DFT results

Sb on N's site in wurtzite AlN in P63mc (charge +1, spin 1/2, about C3v symmetry, nucleus: Al with 4 N at 1.88 to 1.89 Å, 4.56 Å from the atom with the most spin, mean of 6 alike) was studied in DD-PBE0 on HSE06 geometries (remark: the isotropic part lacks core polarization), where its a$_{iso}$(²⁷Al) equals 0.52 MHz and its b(²⁷Al) = (A$_{∥}$ − A$_{iso}$)/2 equals 0.35 MHz.